Formula  Symmetry  Case  Theory  Electron affinity χ [eV]
(010)-oriented ordered Hf0.5Zr0.5O2 surface  Pc  10.1-Å-thick slab  PBEsol  3.67